Computed values

Formula; System; Method; Remark; Result
OH-covered m-HfO₂(1̄11) (terminal hydroxyls: 2.3 nm⁻², bridging hydroxyls: 2.3 nm⁻²); "MoO2Cl2 adsorbed on a full inhibitor layer of butanethiol (bound by BuSH + OH* → C4H9S* + H2O; 3.8 per nm²), 1.31 nm² cell"; transition-state theory on rev-vdW-DF2//r²SCAN+rVV10; "not checked against measurements; with estimated vibrations"; "Arrhenius activation energy of molecular desorption (400 °C) 0.75 eV; log10 of the rate constant of molecular desorption in s⁻¹ (250 °C) 9.8; log10 of the rate constant of molecular desorption in s⁻¹ (400 °C) 11.4; log10 of the rate constant of molecular desorption in s⁻¹ (550 °C) 12.4"
a-SiO₂ (4.1 OH/nm²); bis(1-dimethylamino-2-propoxo)copper adsorbed, 1.45 nm² cell; transition-state theory on optB88-vdW//r²SCAN+rVV10; "not checked against measurements; one patch of a glass that a learned potential made; the slab has a lower form"; "Arrhenius activation energy of molecular desorption (250 °C) 2.22 eV; log10 of the rate constant of molecular desorption in s⁻¹ (150 °C) -6.4; log10 of the rate constant of molecular desorption in s⁻¹ (250 °C) -1.4; log10 of the rate constant of molecular desorption in s⁻¹ (350 °C) 2.0; log10 of the rate constant of molecular desorption in s⁻¹ (450 °C) 4.5"
clean W(110) surface; "dimethylbis(methylcyclopentadienyl)hafnium adsorbed on a full inhibitor layer of bis(dimethylamino)dimethylsilane (bound by SiMe2(NMe2)2 → SiC4H12N* + C2H6N*; 1.3 per nm²), 1.48 nm² cell"; transition-state theory on r²SCAN+rVV10; "not checked against measurements; with estimated vibrations"; "Arrhenius activation energy of molecular desorption (250 °C) 0.58 eV; log10 of the prefactor of molecular desorption in s⁻¹ (250 °C) 18.4; log10 of the rate constant of molecular desorption in s⁻¹ (150 °C) 11.4; log10 of the rate constant of molecular desorption in s⁻¹ (250 °C) 12.7"